Calculated properties

the reaction Si3H8* → SiH3SiH2* + SiH3* on Co/Si-terminated CoSi(100) precovered with 1.9 (EtCp) per nm², 1.56 nm² cell / rev-vdW-DF2 (remark: this method missed its lab check on clean surfaces' barriers; it may split as it lands) / activation barrier relative to the adsorbed reactant: 0.42 eV